DFT results

1. the reactant complex of the gas-phase ligand exchange Ni(acac)2 + Si2H6 → NiH(acac) + CH3C(O)CHC(CH3)OSiH2SiH3, triplet; acac: acetylacetonate: PBE0-D3(BJ)//ωB97X-D3(BJ) (remark: not checked against measurements; a ground state's spin is unsure) relative enthalpy at 298 K (vs. separated reactants) -22.4 kJ mol⁻¹
2. third transition state in the aqueous cleavage of the Ti-O bond of TiF3-OSi(OH)3 (a cluster model of a silicate of Ti) by HF, 3 further explicit waters, etchant at 1 mol/L, a path on which the metal first binds the new group; at this point: Ti-O breaks: ωB97M-V/SMD//B3LYP-D4 IAO-derived charge of the titanium center 1.71 e, q_IAO(leaving O) -0.88 e
3. interstitial hydrogen in amorphous aluminum tin zinc oxide (Al:Sn:Zn = 1:2:4), EF − E_CBM = 0, Δμ = 0 with respect to ½H₂: HSE06 (relaxed in HSE06) (remark: a learned potential made the glass; not checked against measurements) site-to-site standard deviation of the formation energy in charge state +1 0.32 eV, standard deviation of the formation energy over sites in charge state -1 (only hydride configurations counted for charge -1) 0.40 eV
4. reaction NiCp(NO)* → Ni(NO)* + (Cp)* on Si-terminated NiSi2(111) precovered with 5.2 CH3 per nm², A = 1.15 nm²: rev-vdW-DF2 (remark: this method missed its lab check on clean surfaces' barriers) barrier height from the adsorbed reactant to the transition state 1.12 eV, transition-state energy referenced to the vapor-phase reactant 0.11 eV, change in apparent activation energy relative to the clean surface, both measured from the gas phase 1.42 eV
5. gas-phase reaction MoH2Cp2 + Si(OH)(CH3)(OSiH3)2 → MoH(OSi(CH3)(OSiH3)2)Cp2 + H2, second reactant: a molecular model of a silanol beside a methyl; surface modeled: a low-k organosilicate: ωB97M-V//ωB97X-D3(BJ) (remark: not checked against measurements) activation enthalpy at 298 K relative to the separated reactants on the singlet surface 161.5 kJ mol⁻¹
6. (101) surface of α-cristobalite SiO₂ with 4.9 Q³ silanols per nm², reaction O-AlMe2* + MeOH → O-AlMe(OMe)* + CH4 (co-reactant's ligand exchange; following O-H* + AlMe3 → O-AlMe2* + CH4; the grafted Al is bonded to one O and one OH of the surface), simulation cell of area 1.63 nm²: r2SCAN+rVV10 (remark: charges from the smooth valence density) Bader charge on the reacting Al atom in the transition state 2.40 e, Bader charge on the reacting C atom in the transition state -0.69 e
7. monoclinic HfO₂, F substitutional on O neighboring an Y substitutional on Hf, energetically preferred configuration in each charge state: DD-r2SCAN (remark: not checked against measurements) (1-/0) acceptor level above the valence band 6.20 eV, linear pressure coefficient of ε(0/-1) − E_VBM 24 meV/GPa, pressure coefficient of the depth of the (0/-1) charge transition level below the conduction band edge -16 meV/GPa
8. decomposition of adsorbed Rh(CH₃)(PF₃)₂ to adsorbed Rh(PF₃)₂ and adsorbed CH₃ on the Rh(100) surface: r2SCAN+rVV10//rev-vdW-DF2 (remark: this method puts whole depositions too far uphill; a bond is so stretched that an adsorbate may be little more than its pieces; a ligand is bound by another atom than usual) ΔE_rxn (species adsorbed separately) -0.24 eV
9. surface reaction AlBr₂_ads → AlBr_ads + Br_ads on single-crystal W(110): harmonic transition-state theory on RPBE//rev-vdW-DF2 (remark: a bond is so stretched that an adsorbate may be little more than its pieces) log10(k1/s⁻¹), forward step, T = 200 °C 12.2, log10(k1/s⁻¹), forward step, T = 300 °C 12.2, log10(k1/s⁻¹), forward step, T = 400 °C 12.2
10. initially bare Mo(110), then modified (added H: 10.7 per nm²), recoil ejection of Mo from the surface, kick along the outward normal to the Mo atom, which has 10 Mo-Mo and 3 Mo-H bonds to the surface and lies 1.06 Å below the highest atom, 0.84 nm² cell at 0 K, one trajectory after a recoil of 8.651 eV: r2SCAN molecular dynamics ΔPE at 13.95 fs 1.12 eV, ΔPE at 27.15 fs 2.43 eV, ΔPE at 42.55 fs 3.60 eV, ΔPE at 57.95 fs 4.66 eV, ΔPE at 77.75 fs 5.79 eV, ΔPE at 104.15 fs 6.86 eV
11. restructured bare β-Si₃N₄(0001) surface, one impact of a neutral 25 eV H atom, θ = 0° from the surface normal, impact parameter b = 1.78 Å (N, depth 0.8 Å) and 0.46 Å (Si, depth 1.9 Å), T_slab = 0 K, depth = 0 at the topmost host atom, negative above: r2SCAN molecular dynamics (remark: one trajectory, not a mean) ΔPE at 0.1 fs -0.06 eV, ΔPE at 1 fs -0.09 eV, ΔPE at 1.9 fs 0.02 eV, ΔPE at 2.9 fs 0.78 eV, ΔPE at 3.8 fs 8.66 eV, ΔPE at 4.4 fs 16.57 eV
12. Al(N(CH3)2)(acac) adsorbed on Al-terminated Ni2Al3(10-11), acac: acetylacetonate: rev-vdW-DF2 (remark: this method missed its lab check) formation energy referenced to solid Al and gas-phase CH₄, H₂O, NH₃ and H₂ 2.61 eV
13. pristine Si(001)(2×1), band of the symmetric Ge-H stretch of GeH2 bonded to two Ge (one mode per cell) at the reacting site after the step Ge2H6(g) → Ge2H5* + H* (at neighbouring atoms of two dimers in one row (bare Si and bare Ge)), simulation cell of 2.4 nm²: rev-vdW-DF2 (remark: the product may have lower forms) bond length averaged over the stretching bonds 1.542 angstrom
14. sinoite (Si₂N₂O), vanadium substitutional on Si, charge -2, spin 3/2, about C1 symmetry, nucleus: Si with 1 O at 1.64 Å and 3 N at 1.65 to 1.75 Å, 3.1 Å from the atom with the most spin: DD-PBE0 on HSE06 geometries atomic spin population (Voronoi partitioning) 0.008 electrons
15. theta-Al2O3 (space group C2/m), Si on Al's site next to interstitial H, charge 0, C1 symmetry, local vibrational mode: the 3rd highest of 3, a bend or wag of H across its bonds to Si and Al: r2SCAN KE(defect H)/KE(mode) 0.94, normalized kinetic energy distribution (KED) weight in the mode for a neighboring O atom 1.70 Å away from the defect's Si 0.03
16. bare Ni(111), ordered monolayer of the thiol C11H24OS (R-SH → RS* + ½ H2, R = 11-hydroxyundecyl), 4.81 molecules per nm², 1 per cell: rev-vdW-DF2 (remark: not checked against measurements) monolayer formation energy per molecule from the uncoated substrate and the vapor (negative values favorable) -2.59 eV, monolayer formation energy per unit area from the uncoated surface and the gas (negative if favourable) -12.5 eV/nm², work function of the unfunctionalized surface 5.38 eV
17. one rhodium atom incorporated on the tantalum sublattice of Al₃Ta at 4.0 Å below the aluminum-terminated (110) face: rev-vdW-DF2 (remark: this method missed its lab check on pure metals) substitution energy of Rh for Ta relative to bulk Rh and bulk Ta -0.41 eV
18. diffusion of subsurface O toward the Ni/Si-terminated NiSi(010) surface, axes b < a < c, 1.7 O atoms/nm², from its most stable site 2.15 to 4.3 Å deep to that up to 2.15 Å deep: BEEF-vdW + harmonic transition-state theory on rescaled rev-vdW-DF2 geometries and vibrations (remark: not checked against measurements; metastable, as a structure with a displaced host atom lies lower; rough, as the saddle is mainly a motion of other atoms; the saddle leads to a state with a displaced host atom) decimal logarithm of the rate constant k in reciprocal seconds at 200 °C 11.8, decimal logarithm of the rate constant k in reciprocal seconds at 300 °C 12.0, decimal logarithm of the rate constant k in reciprocal seconds at 400 °C 12.2
19. amorphous InGaZnO_x (In/Ga/Zn molar ratio 5/1/6), O atom (bonded to 2 In, 1 Ga and 1 Zn; 2.37 Å from the defect) at interstitial H (charge +1; as a hydroxyl; nearest metals In at 2.6 Å, In at 2.7 Å, In at 2.7 Å, Zn at 2.9 Å and Ga at 2.9 Å): LAK on r2SCAN geometries (remark: such values missed their lab check; a learned potential made the glass; includes a lasting rearrangement of the glass) nuclear quadrupole coupling constant C_Q of ¹⁷O 3.64 MHz
20. IrAl (space group Pm3̄m), freestanding [111]-oriented nanowire, 2 nm in diameter,, 122 atoms/cell, cell formula Al₆₁Ir₆₁: PBEsol on rescaled r2SCAN geometries (remark: not checked against measurements) energy per atom relative to the bulk crystal at 0 K 0.394 eV per atom, effective surface energy γ_eff at 0 K (excess energy per nominal area) 2.36 J/m2
21. h-BN (space group P6₃/mmc), Be substitutional on B neighboring a C substitutional on B, at the measured lattice, charge -1, Cs symmetry, atom: the defect's C, with 3 N as neighbours: r2SCAN largest eigenvalue of the on-site force-constant matrix (all other atoms held fixed) 62.4 eV/Å², middle eigenvalue of the on-site force-constant matrix with all other atoms held fixed 53.0 eV/Å², self-force constant along the softest principal axis with the rest of the lattice frozen 0.44 eV/Å²
22. amorphous oxide of In and Ga in the atomic ratio 3:1, O atom (bonded to 2 In and 1 Ga at 1.86 to 2.14 Å), non-defective cell, melt-quench realization 8: LAK on r2SCAN geometries (remark: such values missed their lab check; a learned potential made the glass) nuclear quadrupole coupling constant C_Q of ¹⁷O 4.69 MHz
23. (111) surface of germanium with every outermost atom terminated by a single hydrogen atom, etch step (*Ge)GeH(OH)2 + H2O(g) → *GeH + GeH(OH)3(g) (H2O breaking the last Ge-Ge back bond), in-plane cell area of 1.25 nm²: transition-state theory on RPBE//r2SCAN+rVV10 (remark: r2SCAN+rVV10 missed its lab check on barriers) decadic logarithm of the barrier-crossing frequency per vacant site in s⁻¹ from the gas at 1 Torr and 25 °C -21.3, decadic logarithm of the barrier-crossing frequency per vacant site in s⁻¹ from the gas at 1 Torr and 250 °C -11.1, decadic logarithm of the barrier-crossing frequency per vacant site in s⁻¹ from the gas at 1 Torr and 600 °C -5.6
24. single Cu atom adsorbed on Ti(0001) at a biaxial strain of −3%: PBEsol (remark: the program warned about an electronic state; the clean slab's structure differs between functionals) distance to the closest Ti atom at the transition state for the easiest surface hop 2.46 angstrom, transition-state height above the clean surface's topmost atom, for the lowest-barrier hop 1.47 angstrom, absolute Hirshfeld spin moment of the adatom at the saddle point of the easiest hop 0.00 μB
25. cubic Y₂O₃ (space group Ia3̄), Ge substitutional on Y neighboring a Si substitutional on Y, charge -2, on the Y site with 6 O at 2.25 to 2.33 Å, atom: Ge with 2 O at 1.95 to 1.97 Å and 1 Si at 2.58 Å, part of the defect: PBEsol ΔSCF on r2SCAN geometries (remark: such values missed their lab check) Ge 2p core-level shift with respect to Ge_Y in the +1 charge state -2.65 eV
26. polar orthorhombic (Pca21) HfO2 with Al on 3.12% of the cation sites and P on 3.12% of the cation sites, stress-free, one quasi-random Hf30AlPO64 cell, uniform polarization reversal with the polar and spacer layers swapping roles: PBEsol (remark: not checked against measurements; a more distorted form of the stress-free polar phase is lower) total energy change on polarization reversal with the dopant configuration frozen -13.0 meV per formula unit, Ps = ΔP/2 along the c axis 45.1 μC/cm²
27. Ta (space group Im-3m), dissolved Fe: r2SCAN (remark: this method missed its lab check) equilibrium activation energy for diffusion by the interstitial mechanism, relative to its most stable site 2.84 eV
28. the reaction Ti(CH3)Cl3* → Ti(CH2)Cl3* + H* on Si-terminated C54-TiSi2(111) precovered with 8.8 CH3 per nm², 1.36 nm² cell: harmonic transition-state theory on optB88-vdW//rev-vdW-DF2 (remark: the same calculation in rev-vdW-DF2 missed its lab check on clean surfaces' barriers; the surface itself rearranges; an adsorbed state may be short-lived; it may split as it lands; the layer rearranges into a higher form than its reference, and a lower one may exist; may include a further rebuilding of the surface; may be too fast, as any rise to the separated fragments isn't counted) log10(k1/s⁻¹), forward step, T = 200 °C -13.3, log10(k1/s⁻¹), forward step, T = 300 °C -9.2, log10(k1/s⁻¹), forward step, T = 400 °C -6.2
29. 3C-SiC (space group F-43m), Mn on Si's site, 3C polytype, charge 0, spin 3/2, about Cs symmetry, nucleus: Si with 4 C at 1.87 to 1.89 Å, 3.12 Å from the atom with the most spin, mean of 2 alike: HSE06 (remark: the isotropic part lacks core polarization) ²⁹Si isotropic hyperfine coupling constant -14.7 MHz, ²⁹Si anisotropic hyperfine parameter b (with A∥ = a + 2b) -1.04 MHz
30. loss of one H atom from adsorbed CH₂CC to the surface, forming CHCC* and H*, on Al-terminated NiAl(100): rev-vdW-DF2 r(C···H) of the scissile bond in the transition structure 1.65 angstrom, magnitude of the imaginary frequency at the transition state in the rigid-slab approximation 1038 1/cm, total net Bader charge of the adsorbed species in the TS geometry -2.34 e, zero-point energy contribution to the forward activation barrier -0.19 eV
31. amorphous oxide of Ga and Zn in the atomic ratio 2:1, O atom (neighbours Ga at 1.91 Å (which has 4 O), Ga at 1.97 Å (4 O), Ga at 2.09 Å (5 O), Zn at 2.25 Å (4 O); 2.0 Å from the defect) at an O vacancy (charge +2; the missing O was bonded to 2 Ga and 1 Zn; nearest metals Zn at 1.9 Å, Ga at 1.9 Å, Ga at 3.0 Å, Zn at 3.3 Å and Ga at 3.5 Å), broadening = 1 eV, energy calibrated to expt. ZnO peak: r2SCAN with half a core hole (remark: not checked against measurements; a learned potential made the glass) maximum cross-section σ_max of the 1st of 3 O K-edge absorption peaks 1.52 Mb, O K-edge absorption cross section at the 2nd of 3 peaks 0.80 Mb, peak absorption cross section σ_peak at the oxygen K edge (3rd peak out of 3) 0.63 Mb
32. doubly H-occupied O vacancy in amorphous indium gallium zinc oxide (In:Ga:Zn = 4:2:3), average over sites: HSE06 (relaxed in HSE06) + transition-state theory with r2SCAN prefactors (remark: a learned potential made the glass; not checked against measurements; in r2SCAN it would probably ionise first at some sites; leaves out hops that are too fast for the theory, which lowers the mean) log10(rate/s⁻¹) at T = 400 °C, metal-bound H hopping to another metal by the lowest-barrier path, charge 0 7.8